{"compound": "tetragonal ordered Al₂CSe₀.₅S₀.₅", "space_group": "I4̄, #82", "method": "perturbation theory (r2SCAN)", "electronic dielectric constant supplied to AMSET": 6.3}
{"compound": "orthorhombic ZrSnTe₄", "space_group": "Cmc2₁, #36", "method": "perturbation theory (r2SCAN)", "electronic dielectric constant supplied to AMSET": 12.7}
{"compound": "monoclinic AgMg₂InS₄", "space_group": "Cm, #8", "method": "perturbation theory (r2SCAN)", "electronic dielectric constant supplied to AMSET": 5.0}
{"compound": "monoclinic ordered Mg₀.₄Hg₀.₂Zn₀.₄Se", "space_group": "C2, #5", "system": "temperature: 900, bands: hse06, carriers: electrons, doping: 19", "method": "perturbation theory (r2SCAN)", "electronic dielectric constant supplied to AMSET": 5.9}
{"compound": "kochkarite (PbBi₄Te₇)", "method": "perturbation theory (r2SCAN)", "electronic dielectric constant supplied to AMSET": 24.2}
{"compound": "Cu2MgIn2S5", "space_group": "Cm", "method": "perturbation theory (r2SCAN)", "electronic dielectric constant supplied to AMSET": 7.3}
{"compound": "NbTe4Br", "space_group": "C2/c", "method": "perturbation theory (r2SCAN)", "electronic dielectric constant supplied to AMSET": 13.4}
{"compound": "cubic ZnBe₃Se₄", "space_group": "P4̄3m, #215", "method": "perturbation theory (r2SCAN)", "electronic dielectric constant supplied to AMSET": 5.8}